Calculated properties

r²SCAN+U gives the strontium iron oxide Sr<sub>2</sub>Fe<sub>2</sub>O<sub>5</sub> (Ima2, No. 46) an rms vibrational amplitude of O in the a direction at 298 K of 0.088 angstrom, an rms displacement of O along the b axis at 298 K of 0.088 angstrom and an rms displacement of O along c at 298 K of 0.092 angstrom.
r²SCAN+U gives AgPdCrO4 (Imma) an rms vibrational amplitude of Ag in the a direction at 298 K of 0.108 angstrom, an rms displacement of Ag along the b axis at 298 K of 0.090 angstrom, an rms displacement of Ag along c at 298 K of 0.101 angstrom, an rms vibrational amplitude of Pd in the a direction at 298 K of 0.066 angstrom, an rms displacement of Pd along the b axis at 298 K of 0.060 angstrom and an rms displacement of Pd along c at 298 K of 0.063 angstrom.
r2SCAN predicts that the iron arsenide Fe<sub>2</sub>As (P4/nmm, No. 129) has an rms displacement of Fe along c at 298 K of 0.087 angstrom, a u<sub>rms</sub> of Fe perpendicular to c at 298 K of 0.095 angstrom, an rms displacement of As along c at 298 K of 0.081 angstrom and a u<sub>rms</sub> of As perpendicular to c at 298 K of 0.086 angstrom.
r2SCAN predicts that CaPdIn<sub>2</sub> intermetallic (Cmcm, No. 63) has an rms vibrational amplitude of Ca in the a direction at 298 K of 0.111 angstrom, an rms displacement of Ca along the b axis at 298 K of 0.100 angstrom, an rms displacement of Ca along c at 298 K of 0.120 angstrom, an rms vibrational amplitude of Pd in the a direction at 298 K of 0.093 angstrom, an rms displacement of Pd along the b axis at 298 K of 0.099 angstrom and an rms displacement of Pd along c at 298 K of 0.098 angstrom.
r²SCAN+rVV10 predicts that the potassium lead chloride KPb<sub>2</sub>Cl<sub>5</sub> (P2<sub>1</sub>/c, No. 14) has an rms vibrational amplitude of K in the a direction at 298 K of 0.154 angstrom, an rms displacement of K along the b axis at 298 K of 0.163 angstrom, an rms displacement of K along c at 298 K of 0.183 angstrom, an rms vibrational amplitude of Pb in the a direction at 298 K of 0.133 angstrom, an rms displacement of Pb along the b axis at 298 K of 0.137 angstrom and an rms displacement of Pb along c at 298 K of 0.137 angstrom.
r2SCAN gives RhCuGeS<sub>4</sub> (Imma, No. 74) an rms vibrational amplitude of Ge in the a direction at 298 K of 0.074 angstrom, an rms displacement of Ge along the b axis at 298 K of 0.085 angstrom, an rms displacement of Ge along c at 298 K of 0.070 angstrom, an rms vibrational amplitude of S in the a direction at 298 K of 0.072 angstrom, an rms displacement of S along the b axis at 298 K of 0.070 angstrom and an rms displacement of S along c at 298 K of 0.069 angstrom.
r2SCAN gives Ge<sub>2</sub>ON<sub>2</sub> (Imm2, No. 44) an rms vibrational amplitude of N in the a direction at 298 K of 0.061 angstrom, an rms displacement of N along the b axis at 298 K of 0.093 angstrom and an rms displacement of N along c at 298 K of 0.073 angstrom.
r2SCAN predicts that LiBO<sub>4</sub>H<sub>4</sub> (Pbca, No. 61) has an rms vibrational amplitude of Li in the a direction at 298 K of 0.123 angstrom, an rms displacement of Li along the b axis at 298 K of 0.119 angstrom, an rms displacement of Li along c at 298 K of 0.113 angstrom, an rms vibrational amplitude of H in the a direction at 298 K of 0.148 angstrom, an rms displacement of H along the b axis at 298 K of 0.164 angstrom and an rms displacement of H along c at 298 K of 0.159 angstrom.